Q: What does ωB97M-V//ωB97X-D3(BJ) give for the gas-phase dissociation TiCl2(OEt)⁺ → TiCl2 + OEt⁺ (rearranged) (remark: not checked against measurements; unsure, as CCSD(T) disagrees)?
A: The E_diss at 0 K is 2.46 eV.

Task: estimate the rev-vdW-DF2 result for the reaction Ni(CH2CHCH2)2* + H* → Ni(CH2CHCH2)* + CH3CHCH2* on Ni/Si-terminated NiSi(111) (remark: a much lower path may exist).
Answer: breaking Ni-C bond distance at the TS 2.15 angstrom, C–H distance in the transition state, forming bond 1.85 angstrom, imaginary frequency of the transition state (magnitude, rigid slab) 146 cm-1, q_ads(TS), net Bader charge -0.89 e and ZPE difference between transition state and initial state -0.06 eV